{"compound": "amorphous SiO2 with 4.1 OH per nm²", "system": "C atom (in a molecule with no bond to the surface; bonded to H, O and 2 C) of intact adsorbed iPrOH, coverage 0.69 per nm²", "method": "r2SCAN ΔSCF on r2SCAN+rVV10 geometries", "remark": "not checked against measurements; one small patch, and a learned potential made the glass; the surface is metastable, as it has a lower form", "core-level C 1s binding-energy shift (relative to C bonded to H, O and 2 C in gaseous iPrOH) [eV]": -0.19, "initial-state part of the C 1s shift (relative to C bonded to H, O and 2 C in gaseous iPrOH) [eV]": 0.58, "final-state (screening) part of the C 1s shift (relative to C bonded to H, O and 2 C in gaseous iPrOH) [eV]": -0.77}
{"compound": "reaction Ru(dmbd)(CO)3* → Ru(CO)3* + dmbd* on Ru(0001) precovered with 7.5 NH per nm²", "system": "1.59 nm² cell, dmbd: 2,3-dimethylbutadiene", "method": "RPBE//rev-vdW-DF2", "remark": "a lower path may have been missed; only an estimate, as no saddle converged", "transition-state level on the energy profile, with the gas-phase reactant as zero [eV]": 0.84}
{"compound": "pristine tungsten (110) substrate", "system": "surface W atom (bonded to 10 W, and to 2 C of the adsorbate; 0.2 Å above the adsorbate-free surface's top heavy atom; one of 2 alike) beside intact adsorbed tricarbonyl(2,3-dimethylbutadiene)ruthenium, surface coverage 0.88 nm⁻²", "method": "r2SCAN ΔSCF on r2SCAN+rVV10 geometries", "remark": "its lab check passed, but had no case like this; at best metastable, as a reacted form is lower", "EB(W 4f7/2) (EF = 0, calibrated to one experimental line) [eV]": 31.51, "W 4f7/2 binding energy shift relative to the substrate peak [eV]": 0.12, "initial-state contribution to the W 4f7/2 core-level shift relative to the substrate peak [eV]": 0.27, "final-state relaxation term in BE(W 4f7/2) − BE(substrate W 4f7/2) [eV]": -0.15}
{"compound": "amorphous InGaZnO4 with 6.9 OH per nm²", "system": "reaction OH* + aniline → NHPh* + H2O, 1.16 nm² cell, gas at 10 Pa", "method": "transition-state theory on optB88-vdW//r2SCAN+rVV10", "remark": "not checked against measurements; one patch of a glass that a learned potential made; other bonds change too; the slab has a lower form", "Arrhenius desorption energy E_des of the gaseous product, T = 250 °C [eV]": 0.89, "log10 of the rate coefficient for desorption of the gaseous product in s⁻¹ at 250 °C": 8.6}
{"compound": "gas-phase dissociative ionization e⁻ + ZrCl3(NHMe) → ZrCl2(NHMe)⁺ + Cl + 2 e⁻", "method": "B2GP-PLYP-D3(BJ)//ωB97X-D3(BJ)", "remark": "not checked against measurements", "Eth (thermochemical, 0 K) [eV]": 11.93}
{"compound": "amorphous SiO2 layer between (001)-oriented TiN electrodes with an additional 1.7 oxygen atoms per square nanometre", "system": "O atom (bonded to 2 Si at 1.60 to 1.63 Å with an angle of 135°; 3.6 Å into the amorphous SiO2 from the electrode's outer plane) in a stack", "method": "PBEsol ΔSCF on r2SCAN geometries", "remark": "atoms' shifts narrowly missed their lab check; one small model of the interface; the shift's zero is unsure by a few tenths of an eV", "ΔBE(O 1s) vs. the mean in amorphous SiO2 at 3–5.5 Å from the metal [eV]": 0.23, "O 1s BE shift excluding final-state screening, referenced to the mean line of the amorphous SiO2 region 3 to 5.5 Å from the metal [eV]": 0.23, "final-state contribution to the O 1s core-level shift relative to the mean line in amorphous SiO2 3 to 5.5 Å from the metal [eV]": 0.00}
{"compound": "decomposition of adsorbed CH2OH to adsorbed CH2 and adsorbed OH on Si/Ti-terminated Ti5Si3(0001)", "method": "harmonic transition-state theory on optB88-vdW//rev-vdW-DF2", "remark": "the same calculation in rev-vdW-DF2 missed its lab check on barriers; the program warned about an electronic state", "log10 kf(200 °C) in s⁻¹": 12.3, "log10 kf(300 °C) in s⁻¹": 12.5, "log10 kf(400 °C) in s⁻¹": 12.6}
{"compound": "reaction H2O* + O* → 2 OH* on Mo(110) precovered with 10.7 O per nm²", "system": "periodic surface cell of 1.12 square nanometres", "method": "r2SCAN+rVV10//rev-vdW-DF2", "remark": "the same calculation in rev-vdW-DF2 missed its lab check on clean surfaces' barriers; the layer has a lower arrangement that the search missed", "activation energy of the reverse reaction from the separately adsorbed products [eV]": 0.99, "transition-state destabilisation relative to the clean surface, both energies referenced to the gas (positive = less stable) [eV]": 0.58}
{"compound": "Al2O3 in non-crystalline form", "system": "one Kr atom, deepest energy well in a single cell, centered 0.66 Å from the closest atom of the undisturbed matrix, with a closest contact of 2.94 Å between Kr and O", "method": "r2SCAN on r2SCAN+rVV10 geometries", "remark": "not checked against measurements; a learned potential made the glass; bonds of the glass change", "binding energy of the dissolved species in the host (free gas as zero, negative if bound) [eV]": 2.75}
{"compound": "gas-phase reaction Pb(NH2)2 → Pb(NH2) + NH2", "method": "a collision-limit estimate on r2SCAN-D4//PBE0-D3(BJ)", "remark": "not checked against measurements", "log₁₀ of the upper-bound high-pressure-limit rate coefficient in s⁻¹ at 200 °C": -9.4, "log₁₀ of the upper-bound high-pressure-limit rate coefficient in s⁻¹ at 300 °C": -4.8, "log₁₀ of the upper-bound high-pressure-limit rate coefficient in s⁻¹ at 400 °C": -1.5}
{"compound": "amorphous phase of In-Ga-Zn-O with 1:4:1 cation stoichiometry", "system": "O atom (neighbours Ga at 1.81 Å (which has 3 O), Ga at 2.09 Å (5 O), In at 2.09 Å (5 O); 3.63 Å from the defect) at interstitial H (charge 0; as a hydroxyl; nearest metals Ga at 2.1 Å, Ga at 2.4 Å, Zn at 2.4 Å, Ga at 2.6 Å and Ga at 3.3 Å)", "method": "r2SCAN", "remark": "a learned potential made the glass; it may ionize in a larger cell; this form is never the stable one in HSE06", "integrated s spin density within the atom's PAW sphere [electrons]": 0.005, "l = 1 projected spin population in the atom's PAW augmentation sphere [electrons]": 0.075}
{"compound": "O-doped rock-salt (Fm3̄m) Al0.75Sc0.25N with 6.25% O on the anion sublattice and 2.08% charge-compensating vacancies on the cation sublattice", "system": "zero stress, one Al35Sc12N45O3 special quasirandom structure (SQS)", "method": "HSE06 on r2SCAN+rVV10 geometries", "remark": "this method missed its lab check", "computed Eg (counting any defect levels) [eV]": 3.12}
{"compound": "the first transition state in the aqueous cleavage of the Si-Si bond of Si(SiH3)(NH2)(OH)-SiH3 (a cluster model of silicon with nitrogen) by water", "system": "3 further explicit waters, in pure water, associative path; at this point: Si-O forms and 2 H transfers", "method": "ωB97M-V/SMD//B3LYP-D4", "Si–Si(leaving group) Wiberg bond index": 0.93, "central Si atomic charge (IAO) [e]": 0.98, "IAO atomic charge on the departing Si atom [e]": 0.35, "Si-O WBO (bond being formed)": 0.24}
{"compound": "a free-standing (110) film of 8 cation layers cut from polar orthorhombic (Pca21) Hf0.5Zr0.5O2", "system": "polar axis c, Hf and Zr in alternate planes, with 3 × (O replaced by NH) on each face per 37 Å² cell", "method": "PBEsol on r2SCAN+rVV10 geometries", "remark": "not checked against measurements; sensitive to the arrangement of H", "magnitude of the vacuum-level offset between the two faces [eV]": 0.00}
{"compound": "amorphous In-Ga-Zn oxide (In:Ga:Zn = 1:3:2)", "system": "Ga atom (bonded to 5 O at 1.89 to 2.06 Å), defect-free, quenched sample 1", "method": "r2SCAN", "remark": "such values missed their lab check; a learned potential made the glass", "C_Q(⁷¹Ga) [MHz]": 15.2, "EFG tensor asymmetry": 0.24}
{"compound": "N + In system (two neutral atoms in free space)", "system": "lowest state identified, spin-unrestricted SCF", "method": "scalar-relativistic r2SCAN", "S² expectation value at an internuclear distance of 1 Å": 0.00, "S² expectation value at an internuclear distance of 1.1 Å": 0.00, "S² expectation value at an internuclear distance of 1.2 Å": 0.00, "S² expectation value at an internuclear distance of 1.3 Å": 0.00, "S² expectation value at an internuclear distance of 1.4 Å": 0.00, "S² expectation value at an internuclear distance of 1.5 Å": 0.00}
{"compound": "Ag", "space_group": "Fm-3m", "method": "r2SCAN", "cell parameter a [Å]": 4.106, "measured": "a = 4.08 Å"}
{"compound": "reaction Ti(N(CH3)2)2* → Ti(N(CH3)2)* + N(CH3)2* on Si-terminated C49-TiSi2(021) (axes a < c < b)", "method": "rev-vdW-DF2", "Ti-N separation at the saddle point for the dissociating bond [Å]": 2.90, "rigid-slab imaginary frequency at the first-order saddle point, given as a positive number [cm-1]": 53, "net Bader charge on the adsorbate in the activated complex [e]": 0.23, "ZPE correction to Ea,fwd [eV]": -0.03}
{"compound": "wurtzite GaN alloyed with Be at 4.17% of the metal sites and O at 4.17% of the non-metal sites", "system": "zero stress, one Ga46Be2N46O2 special quasirandom structure (SQS)", "method": "HSE06", "remark": "not checked against measurements", "longitudinal wave velocity along the c axis at constant electric displacement [km s⁻¹]": 8.20}
{"compound": "amorphous TiO2 surface bearing 4.1 OH groups per nm²", "system": "reaction Ru(tmm)(CO)3 → Ru(tmm)(CO)2* + CO (Ru(tmm)(CO)3 = tricarbonyl(trimethylenemethane)ruthenium) at a full inhibitor layer of bis(dimethylamino)dimethylsilane (bound by SiMe2(NMe2)2 + H* → SiC4H12N* + C2H7N; 2.0 per nm²), less one molecule per cell,, A = 1.46 nm², P = 10 Pa", "method": "transition-state theory on r2SCAN+rVV10", "remark": "not checked against measurements; one patch of a glass that a learned potential made; with estimated vibrations", "log₁₀ of the Arrhenius prefactor for the surface reaction starting from the adsorbed state, in s⁻¹, at 250 °C": 12.7, "log10[k(250 °C)/s⁻¹] for the adsorbed precursor state reacting": -3.9}
{"compound": "polar dissociation of an isolated NHBr2 molecule to NBr2⁺ and H⁻ by electron impact", "method": "B2GP-PLYP-D3(BJ)//ωB97X-D3(BJ)", "remark": "not checked against measurements", "Eth (thermochemical, 0 K) [eV]": 12.39}
{"compound": "N_O in amorphous In-Zn oxide (In:Zn = 1:3)", "system": "O site originally coordinated by three Zn at 1.98, 2.03 and 2.04 Å and one In at 2.06 Å", "method": "DD-PBE0", "remark": "a learned potential made the glass; not checked against measurements, and a related check on crystals missed; a single hole may be bound too weakly; one site in one model", "donor ionization energy (+/0) [eV]": 0.74, "acceptor level (0/−) below Ec [eV]": 0.93, "donor level (+/0) above Ev [eV]": 1.90, "acceptor ionization energy (0/−) [eV]": 1.71}
{"compound": "the reaction SiI2N(CH3)2* → SiIN(CH3)2* + I* on Si-terminated Mo3Si(110)", "method": "r2SCAN+rVV10//rev-vdW-DF2", "remark": "the same calculation in rev-vdW-DF2 missed its lab check; the saddle has no imaginary mode on a rigid slab", "barrier height from the adsorbed reactant to the transition state [eV]": 0.12}
{"compound": "Ni2Si", "space_group": "Pnma", "system": "randomly distributed O interstitials, 3.1 defects per 100 lattice sites", "method": "PBEsol", "ρ [g/cm3]": 7.45, "volume change relative to the perfect crystal with the same number of lattice sites (uncertainty at least 0.5 percentage points) [%]": 2.8}